DFT results

HSE06 hybrid DFT gives CaInVF6 (P312) a formation energy from the elements of -3.21 eV atom⁻¹. DFT (PBEsol) predicts that Hf4RuV (No. 123) (remark: not the ground state) has a magnetic moment of 0.39 Bohr magnetons per atom. PET-OMat-S (machine-learned potential) predicts that AuCaZn3 (No. 107) has a stiffness matrix element C44 of 18.81 GPa, a VRH Poisson's ratio of 0.401, a polycrystalline longitudinal sound velocity of 3.242 km s⁻¹, an aggregate shear-wave velocity VS of 1.320 km s⁻¹ and a θD^el of 163.9 K. r2SCAN meta-GGA predicts that HfZr3O8 (I-42m) has a formation energy from the elements of -3.80 eV atom⁻¹. HISS gives C3Ti4V2 (No. 157) a volume per atom of 11.9 Å³/atom. r2SCAN+rVV10 predicts that ZrSeTe (C2/m) (-1.6% uniaxial strain along [100]) has a D(E) averaged from about 0.2 eV below to about 0.2 eV above EF of 0.078 states/eV per atom, an energy relative to the unstrained structure of 0.704 meV per atom and a uniaxial stress σ (positive in tension) of -0.516 GPa. RPA@r2SCAN predicts that AuCaPSr (No. 216) has a formation energy from the elements of -0.97 eV atom⁻¹. HSE06 hybrid DFT gives AgGeHgNaSSe3 (No. 1) (under biaxial strain of +1% in the (010) plane) a d_max from S to its first coordination shell of 2.691 angstrom and an ε⊥ (normal to the (010) plane) of -1.263 %. r2SCAN meta-GGA predicts that RbTe (No. 55) (remark: doubtful) has a static dielectric constant of 8.9. DFT (PBEsol) gives Al3As6Ga2In (No. 156) (in the unit cell of InGa2Al3P6) a theoretical bandgap of 0.71 eV. AM05 gives PbNb2O6 (C2/m) a theoretical lowest direct bandgap of 2.722 eV. PET-MAD-S 1.6 (machine-learned potential) gives MoPtRuW (No. 47) (remark: without LO-TO splitting) an ω_max(Γ) of 214 1/cm. rSCAN gives CaO3Sr2 (No. 164) a volume per atom of 16.0 Å³/atom. DFT (PBEsol) gives CuHgNaSe4Sn (No. 82) (under biaxial strain of +1.2% in the (110) plane) a volume per atom of 27.3 Å³/atom. SevenNet-l3i5 (machine-learned potential) predicts that Pd4S (No. 114) (remark: without LO-TO splitting) has an ω_max(Γ) of 258 1/cm. r2SCAN meta-GGA predicts that SbSc2Sn (No. 166) has a volume per atom of 25.5 Å³/atom. r2SCAN+D3(BJ)-ATM gives C3Ta5Zr (No. 156) a volume per atom of 14.2 Å³/atom. r2SCAN+D3(BJ)-ATM gives O8ScSr2Y3 (No. 31) (remark: doubtful: it includes the strain energy of another functional's geometry) a formation energy from the elements of -3.68 eV atom⁻¹. r2SCAN meta-GGA gives Be2CdS2Se (No. 44) (under uniaxial strain of +1.6% in the [100] direction) (remark: without LO-TO splitting) an ω_max(Γ) of 557 1/cm. HSE06 hybrid DFT gives CrIr3Mn3V (No. 187) (remark: doubtful: a missing or small moment may come from starting with too little spin, or none) a D(E) averaged from about 0.2 eV below to about 0.2 eV above EF of 0.955 states/eV per atom. evGW0@r2SCAN gives CdI2-type HfSe2 (at a pressure of 1 GPa) a theoretical bandgap of 1.30 eV. When HfSe2 (P-3m1) at ambient pressure is measured, the band gap is 1.13 eV. r2SCAN meta-GGA predicts that Ti2Si (I4/mcm) has a density ρ of 4.444 g/cm^3, an average distance from each atom to its closest neighbor of 2.573 angstrom, a lattice parameter a of 6.134 angstrom, a c lattice constant of 4.919 angstrom and a mean bond length between the Ti site and its 15 nearest neighbours of 2.978 angstrom. PET-OMAD-S (machine-learned potential) gives 8H-ZnS (P63mc) (at 3 GPa) a directionally averaged lattice thermal conductivity κL at 300 K of 32.02 W/m·K, a κL (⊥ c, 300 K) of 33.60 W/m·K, a phonon thermal conductivity along the c-axis at 300 K of 28.88 W/m·K and an isotopically pure lattice thermal conductivity κ_pure at 300 K, averaged over x, y and z of 36.69 W/m·K. In the lab, ZnS (phase not stated) at ambient pressure shows a thermal conductivity of 27 W/(m K) (grade ZnS(m)). In the lab, ZnS (wurtzite, P63mc) at ambient pressure shows a thermal conductivity of 27 W/(m K) (in the basal plane). In the lab, ZnS (zincblende, F-43m) at ambient pressure shows a thermal conductivity of 0.26 W/(cm K), or 26 W/(m K) (300 K). r2SCAN meta-GGA gives LaPt2ScZn (No. 119) (in the unit cell of SrScPt2Zn) a D(E) averaged from about 0.2 eV below to about 0.2 eV above EF of 0.719 states/eV per atom, a free-carrier plasma energy averaged over all directions of 3.866 eV, an in-plane Drude plasma frequency of 4.021 eV, a c-axis Drude plasma frequency of 3.537 eV, a ⟨ρλ⟩ (orientational average) of 13.97 10⁻¹⁶ Ω m² and an in-plane ρ0 × λ (⊥ c) of 12.70 10⁻¹⁶ Ω m².